Crystal	Symmetry	Functional	Position of the strongest Raman peak [cm-1]	Percent area of the most intense Raman band	Raman efficiency dS/dΩ of the most intense line [×10⁻⁹ per cm per sr]	Total Raman scattering efficiency [×10⁻⁹ per cm per sr]	Directionally averaged high-frequency permittivity
yttrium indium oxide	P6$_3$cm, hexagonal	r2SCAN	605	40	150	380	4.05